DFT results

[rev-vdW-DF2] cleavage of hydrogen from surface-bound CHNH₂, with CHNH and H both staying adsorbed, on Ni₂Al₃(101̄1) terminated by aluminum (remark: not checked against measurements): energy change of the surface reaction, each species adsorbed on its own = -0.81 eV
[r2SCAN molecular dynamics] GaP (F4̄3m), recoiling Ga atom, PKA bonded to 4 P, 144-atom supercell, T = 0 K, recoil about 3° off [111] and 3° from the direction to a bonded neighbor, impact parameter 0.1 Å with the P atom 2.4 Å ahead, single trajectory at a PKA energy of 14.3 eV: primary knock-on atom (PKA) kinetic energy Ek at a simulation time of 6.63 fs = 12.80 eV, primary knock-on atom (PKA) kinetic energy Ek at a simulation time of 8.52 fs = 11.58 eV, primary knock-on atom (PKA) kinetic energy Ek at a simulation time of 12.66 fs = 7.68 eV, primary knock-on atom (PKA) kinetic energy Ek at a simulation time of 17.6 fs = 3.36 eV, primary knock-on atom (PKA) kinetic energy Ek at a simulation time of 25.84 fs = 1.04 eV, primary knock-on atom (PKA) kinetic energy Ek at a simulation time of 38.61 fs = 0.53 eV
[r2SCAN] TiRu (Pm3̄m), interstitial O (Oᵢ), ground-state configuration, O adjacent to 2 Ru and 4 Ti: lowest of the three local vibrational mode energies of O (host atoms fixed) = 33 meV, O vibrational energy ħω (middle of three modes, frozen host lattice) = 33 meV, highest O vibrational frequency ħω in the rigid-lattice approximation = 101 meV
[r2SCAN with semicore states] amorphous ternary oxide containing indium and gallium in a mole ratio of 3 to 1, In atom (bonded to 5 O at 2.02 to 2.27 Å), defect-free, melt-quenched sample 6 (remark: such values missed their lab check, which had only other elements; a learned potential made the glass): C_Q (e²qQ/h) of ¹¹⁵In = -300 MHz
[HSE06 on r2SCAN geometries] amorphous multicomponent oxide with In, Ga and Zn cations in a mole ratio of 10:1:1, O atom (bonded to 3 In and 1 Ga; 2.38 Å from the defect) at interstitial H (charge -1; as a hydroxyl; nearest metals In at 2.5 Å, In at 2.6 Å, In at 2.7 Å, In at 2.7 Å and In at 3.0 Å) (remark: such values missed their lab check; a learned potential made the glass; it may ionize in a larger cell; metals trap two of the electrons, and in HSE06 such forms are almost never as stable as charge +1; includes a lasting rearrangement of the glass): oxygen-17 quadrupolar coupling C_Q = -2.66 MHz
[DD-PBE0 on HSE06 geometries] A-type La₂O₃, Si–H complex (Si_{La}–Hᵢ), charge +1, spin 1/2, about C1 symmetry, nucleus: H with 1 O at 0.97 Å and 2 La at 2.79 to 2.82 Å, part of the defect, 2.79 Å from the atom with the most spin (remark: this charge is never the stable one; probably depends on the cell's size): ¹H isotropic hyperfine coupling constant = 0.20 MHz, ¹H anisotropic hyperfine constant b (A∥ = a + 2b) = 0.83 MHz, net spin within the atom's Voronoi cell = 0.002 electrons
[r2SCAN on r2SCAN+rVV10 geometries] Hf₂Si₂O₅N₂ in the amorphous state, reaction Hf-O + NH3 → Hf-NH2 + H-O of one molecule with one Hf-O bond, for cleavage of one typical 2.03 Å bond between the attacked Hf center with 5 O and 1 N ligands and a leaving O shared by 1 Si and 2 Hf at 84 and 131 degrees to that bond (remark: the same calculation in r2SCAN+rVV10 missed its lab check on reaction energies; a learned potential made the glass; other bonds change too; the search is unsure in glasses with a metal; the attacked bond doesn't fully break): reaction energy relative to the gas-phase molecule and the pristine glass (negative = exothermic) = 1.69 eV
[r2SCAN+rVV10] CH₄ on 4H-SiC(0001̄) terminated by one H atom per surface C atom, molecularly adsorbed at 1.02 per nm² (remark: not checked against measurements): ΔE_ads (negative means binding) = -0.11 eV
[ωB97X-D3(BJ)] gas-phase insertion ScCp2Cl + SiCl2 → Sc(SiCl3)Cp2 (remark: the bond is only partly broken in the product): reaction entropy change ΔS at 298 K and a pressure of 1 bar = -189.1 J/(mol K), vibrational zero-point term in ΔrH = 6.1 kJ/mol
[r2SCAN+rVV10 on r2SCAN geometries] clean Si(100)-p(2×2) with buckled dimers, one impact of a neutral 25 eV C atom, normal incidence, aimed 0.1 Å from the topmost Si atom, impact parameters 0.10 Å to top-layer Si and 1.82 Å to Si lying 1.4 Å below the top, slab temperature 0 K (remark: not checked against measurements; not converged with the k-mesh; one trajectory, not a mean): permanent energy change of the relaxed substrate and any sputtered or scattered species at rest, referenced to the unbombarded substrate and free projectile = 4.73 eV
[BEEF-vdW on rev-vdW-DF2 geometries] bare Ir(111), ordered monolayer of the alkyne C8H6 (R-C≡CH → RCC* + ½ H2, R = phenyl), 5.24 molecules per nm², 2 per cell (remark: not checked against measurements; a thicker slab probably binds a little more strongly): monolayer formation energy per molecule from the uncoated substrate and the vapor (negative values favorable) = -1.12 eV
[r2SCAN] amorphous InGaZnO₄ cooled from the melt at 270 K/ps, O atom (bonded to 3 In and 1 Ga; 3.32 Å from the defect) at an O vacancy (charge +2; the missing O was bonded to 1 In, 1 Ga and 1 Zn; nearest metals Zn at 1.9 Å, In at 2.2 Å, Zn at 2.5 Å, Ga at 3.1 Å and Zn at 3.4 Å) (remark: such values missed their lab check; a learned potential made the glass; includes a lasting rearrangement of the glass): oxygen-17 quadrupolar coupling C_Q = 2.21 MHz, asymmetry parameter of the nuclear quadrupole interaction = 0.88
[ωB97M-V//ωB97X-D3(BJ)] gas-phase dissociation HfCl3(hmds)⁺ → HfCl2(hmds)⁺ (rearranged) + Cl, hmds: bis(trimethylsilyl)amido (remark: not checked against measurements): D(0 K) = 1.92 eV
[rev-vdW-DF2] Ru(CO)₅ adsorbate on Al-terminated RuAl(100) bearing 22.3 Ru atoms nm⁻², surface cell area 1.61 nm² (remark: the program warned about an electronic state; an adsorbed state may be short-lived; it may split as it lands; the search may have missed a lower arrangement of the layer): Bader charge on the adsorbate (net) = -0.80 e, adsorbate-induced work function change = 0.63 eV, highest adsorbate normal-mode frequency (harmonic approximation) = 2047 cm-1
[DD-PBE0 on HSE06 geometries] alpha-Al₂O₃, Hf–vacancy complex (Hf_{Al}–Vac_{Al}), spin-3/2 center with charge +1 and roughly C1 symmetry (remark: the ground state is unsure): combined contribution of all aluminum atoms to the net spin magnetisation = -0.05 electrons, combined contribution of all hafnium atoms to the net spin magnetisation = 0.00 electrons, combined contribution of all oxygen atoms to the net spin magnetisation = 3.05 electrons
[r2SCAN+rVV10] β-Si3N4(10-10) with 4.5 NH2 and 4.5 NH per nm², gain peak (mostly the antisymmetric C-H stretch of CH3 bonded to N; the higher in wavenumber of 2 such) in the infrared difference spectrum (after less before, reacting groups only, field normal to the surface, 20 cm-1 line width) of the step N-H* + Hf(NMe2)4 → N-Hf(NMe2)3* + HNMe2, 1.3 nm² cell (remark: not checked against measurements; the product may have lower forms): IR intensity gain per cell, expressed as a single line of equal peak height = 19 km/mol